| Compound | Space group | Functional | Remark | Result | expt. |
|---|---|---|---|---|---|
| CrN2 | P-6m2 | DFT (r2SCAN) | - | electronic permittivity 20.7; ionic permittivity 0.34; refractive index 4.55; birefringence 0.039; reflectance below the gap 0.409; electronic polarisability 4.83 Å³ per formula unit | - |
| Li2(OH)I | Pnma | DFT (r2SCAN) | - | electronic permittivity 2.68; ionic permittivity 2.11; refractive index 1.64; birefringence 0.055; reflectance below the gap 0.058; electronic polarisability 8.19 Å³ per formula unit | - |
| LaGaOS2 | Pbcm | hybrid DFT (HSE06) | - | electronic permittivity 5.92; refractive index 2.43; birefringence 0.138; reflectance below the gap 0.174; electronic polarisability 13.8 Å³ per formula unit | - |
| Ba2ZrSe2S2 | I4/mmm | hybrid DFT (HSE06) | - | electronic permittivity 6.59; refractive index 2.57; birefringence 0.063; reflectance below the gap 0.193; electronic polarisability 31.5 Å³ per formula unit | - |
| Ge2TeSe | R-3m | DFT (r2SCAN) | has imaginary modes | electronic permittivity 60.4; refractive index 7.77; birefringence 0.153; reflectance below the gap 0.596; electronic polarisability 22.2 Å³ per formula unit; highest polar longitudinal frequency 136 cm-1 | - |
| Ba3Sb2S7 | C2/c | r2SCAN and r2SCAN+rVV10 | - | electronic permittivity 5.37; ionic permittivity 5.86; refractive index 2.32; birefringence 0.033; reflectance below the gap 0.158; electronic polarisability 49.1 Å³ per formula unit | - |
| LaMg2NbN4 | Pmn21 | hybrid DFT (HSE06) | - | electronic permittivity 5.38; refractive index 2.32; birefringence 0.140; reflectance below the gap 0.158; electronic polarisability 17.0 Å³ per formula unit | - |
| potassium sulfocyanide (KSCN) | Pbcm | DFT (r2SCAN) | - | electronic permittivity 2.76; ionic permittivity 2.86; refractive index 1.66; birefringence 0.219; reflectance below the gap 0.062; electronic polarisability 7.40 Å³ per formula unit | refractive index 1.66 (at 589 nm) |
| TeSO5 | P-1 | r2SCAN and r2SCAN+rVV10 | - | electronic permittivity 3.59; ionic permittivity 17.5; refractive index 1.89; birefringence 0.168; reflectance below the gap 0.096; electronic polarisability 10.3 Å³ per formula unit | - |
| AgCu5F12 | P-1 | hybrid DFT (HSE06) | - | electronic permittivity 2.68; refractive index 1.64; birefringence 0.166; reflectance below the gap 0.058; electronic polarisability 18.6 Å³ per formula unit | - |
| Ge(SO4)2 | C2/c | hybrid DFT (HSE06) | - | electronic permittivity 2.44; refractive index 1.56; birefringence 0.146; reflectance below the gap 0.048; electronic polarisability 10.9 Å³ per formula unit | - |
| α-dimagnesium tricarbide | - | DFT (r2SCAN) | - | electronic permittivity 5.15; ionic permittivity 5.01; refractive index 2.27; birefringence 0.745; reflectance below the gap 0.151; electronic polarisability 8.68 Å³ per formula unit | - |
| Y2AlF9 | P-3m1 | DFT (r2SCAN) | - | electronic permittivity 1.90; ionic permittivity 4.03; refractive index 1.38; birefringence 0.005; reflectance below the gap 0.025; electronic polarisability 11.3 Å³ per formula unit | - |
| Cs2KCo(CN)6 | P21/c | DFT (r2SCAN) | - | electronic permittivity 2.37; ionic permittivity 2.79; refractive index 1.54; birefringence 0.012; reflectance below the gap 0.045; electronic polarisability 25.7 Å³ per formula unit | - |
| SrNbAsO6 | P312 | DFT (r2SCAN) | - | electronic permittivity 3.79; ionic permittivity 15.3; refractive index 1.95; birefringence 0.316; reflectance below the gap 0.103; electronic polarisability 14.0 Å³ per formula unit | - |
| NiCoGeO4 | Imma | hybrid DFT (HSE06) | - | electronic permittivity 4.10; refractive index 2.03; birefringence 0.009; reflectance below the gap 0.115; electronic polarisability 8.64 Å³ per formula unit | - |